Task: estimate the BEEF-vdW result for trigonal BaSrPd2Zn2 (space group P-3m1).
Answer: density of states within about 0.4 eV of the Fermi level 0.414 states/eV per atom

Q: What does PBEsol give for Au(Fe) in tetragonal FePt3 (space group P4/mmm) (1 out of 8)?
A: The density of states within about 0.4 eV of the Fermi level is 0.941 states/eV per atom, the spin polarisation near the Fermi level is -3.32 %, the net spin moment of the cell is 4.624 μB and the largest spin moment on one atom is 3.299 μB.

Q: What does r2SCAN+rVV10 give for Sn(Ni) in CrB-type NiB (1 out of 12)?
A: The density of states within about 0.4 eV of the Fermi level is 0.400 states/eV per atom.

Task: estimate the HSE06 result for H(i)⁰ in tetragonal Sc8Ta (space group I4/mmm) (periodic cell with 27 atoms).
Answer: density of states within about 0.4 eV of the Fermi level 0.962 states/eV per atom

Q: What does r2SCAN-L give for tetragonal ZrMo2Ga4 (space group I4/mmm)?
A: The density of states within about 0.4 eV of the Fermi level is 0.534 states/eV per atom.

Task: estimate the LAK result for Pd3In (space group Pm-3m).
Answer: density of states within about 0.4 eV of the Fermi level 0.678 states/eV per atom

Q: What does r2SCAN+SOC give for Sn(Ga) in tetragonal BaRh2GaAs (space group I4mm) (1 out of 5)?
A: The density of states within about 0.4 eV of the Fermi level is 0.357 states/eV per atom.

Task: estimate the LAK result for BaCa2Ag3O6 (space group C2/m).
Answer: density of states within about 0.4 eV of the Fermi level 0.153 states/eV per atom

Task: estimate the HSE06 result for a neutral Lu vacancy (next to 6 Se) in Lu4Se3S (space group Pm-3m) (32-atom cell).
Answer: density of states within about 0.4 eV of the Fermi level 0.377 states/eV per atom

Task: estimate the r2SCAN result for Sb(Ge) in hexagonal Hf5Ge3 (space group P63/mcm) (1 out of 12).
Answer: density of states within about 0.4 eV of the Fermi level 0.481 states/eV per atom

Q: What does PBEsol give for AlB2-type TiB2?
A: The density of states within about 0.4 eV of the Fermi level is 0.134 states/eV per atom.

Q: What does r2SCAN give for Ir substituting for Rh in YRhPdIn (space group F-43m) (1 in 8)?
A: The density of states within about 0.4 eV of the Fermi level is 0.577 states/eV per atom.

Q: What does r2SCAN-L give for monoclinic Y6Zn5Sn (space group C2/m)?
A: The density of states within about 0.4 eV of the Fermi level is 0.715 states/eV per atom.

Q: What does HSE06 give for LaCo2SiN (space group Cmcm)?
A: The density of states within about 0.4 eV of the Fermi level is 0.266 states/eV per atom, the spin polarisation near the Fermi level is 5.63 % and the largest spin moment on one atom is 1.891 μB.

Q: What does OFR2 give for Ga(Pd)⁰ in cubic MgRhPdGa (space group F-43m) (periodic cell with 32 atoms)?
A: The density of states within about 0.4 eV of the Fermi level is 0.425 states/eV per atom.

Q: What does r2SCAN give for Te(S) in tetragonal Cu2ZnAsS4 (space group I-42m) (1 out of 16)?
A: The density of states within about 0.4 eV of the Fermi level is 0.361 states/eV per atom.

Task: estimate the HISS result for Pd(Cu) in tetragonal TiIr2Cu (space group P4/mmm) (1 out of 8).
Answer: density of states within about 0.4 eV of the Fermi level 0.561 states/eV per atom

Task: estimate the rev-vdW-DF2 result for La(Ca)⁰ (site 1 of 2) in tetragonal Ca3Mg4La (space group P4/mmm) (periodic cell with 32 atoms).
Answer: density of states within about 0.4 eV of the Fermi level 0.959 states/eV per atom

Task: estimate the GAM result for Ta(Ti) in cubic TiMn2Ge (space group Fm-3m) (1 out of 8) (remark: doubtful).
Answer: density of states within about 0.4 eV of the Fermi level 0.720 states/eV per atom, spin polarisation near the Fermi level -19.50 %, net spin moment of the cell 38.56 μB and largest spin moment on one atom 3.056 μB

Task: estimate the r2SCAN result for C(i)⁰ in triclinic Y5CS5 (space group P-1) (periodic cell with 33 atoms).
Answer: density of states within about 0.4 eV of the Fermi level 0.137 states/eV per atom

Task: estimate the r2SCAN result for a neutral Sr vacancy (17-fold site) in Sr3Ag8In3 (space group C2/m) (28-atom cell).
Answer: density of states within about 0.4 eV of the Fermi level 0.410 states/eV per atom

Q: What does PBEsol give for a neutral Ti vacancy in HfTiGe (space group P31m) (27-atom cell)?
A: The density of states within about 0.4 eV of the Fermi level is 0.790 states/eV per atom.

Q: What does HISS give for Ti(Ta)⁰ in tetragonal Ti2TaSn (space group P42/mmc) (periodic cell with 32 atoms)?
A: The density of states within about 0.4 eV of the Fermi level is 0.987 states/eV per atom.

Task: estimate the PBEsol result for Pd(Ti) in TiN (x_Pd = 12.5%).
Answer: density of states within about 0.4 eV of the Fermi level 0.562 states/eV per atom

Q: What does HSE12s give for V(Sc)⁰ in hexagonal Sc3Ir2CoSn3 (space group P-62m) (periodic cell with 27 atoms)?
A: The density of states within about 0.4 eV of the Fermi level is 0.339 states/eV per atom, the spin polarisation near the Fermi level is -0.83 %, the net spin moment of the cell is 5.365 μB and the largest spin moment on one atom is 1.919 μB.

Task: estimate the r2SCAN+D3(BJ)-ATM result for N substituting for B in AlB2-type ScB2 (space group P6/mmm) (1 in 16).
Answer: density of states within about 0.4 eV of the Fermi level 0.258 states/eV per atom

Q: What does SCAN give for monoclinic Si4C3Ge (space group Pm)?
A: The density of states within about 0.4 eV of the Fermi level is 0.083 states/eV per atom.

Q: What does HSE06 give for Sc(Co)⁰ in hexagonal Sc2Co3Pt (space group P63/mmc) (periodic cell with 36 atoms)?
A: The density of states within about 0.4 eV of the Fermi level is 0.442 states/eV per atom, the spin polarisation near the Fermi level is -14.80 %, the net spin moment of the cell is 19.46 μB and the largest spin moment on one atom is 1.880 μB.

Task: estimate the HSE12 result for Pd(Ir) (site 2 of 3) in trigonal Sc3Ir2Ni (space group P-3m1) (1 out of 12).
Answer: density of states within about 0.4 eV of the Fermi level 0.376 states/eV per atom

Q: What does PBEsol give for Mn substituting for Nb in TaNbC2 (space group P-6m2) (1 in 8)?
A: The density of states within about 0.4 eV of the Fermi level is 0.418 states/eV per atom, the spin polarisation near the Fermi level is 4.47 %, the net spin moment of the cell is 2.733 μB and the largest spin moment on one atom is 2.331 μB.

Task: estimate the LDA result for MgIrP (space group P21/c).
Answer: density of states within about 0.4 eV of the Fermi level 0.221 states/eV per atom

Task: estimate the PBEsol result for O(N) (site 2 of 3) in trigonal Hf3Zr2TiN6 (space group P-3m1) (1 out of 24).
Answer: density of states within about 0.4 eV of the Fermi level 0.321 states/eV per atom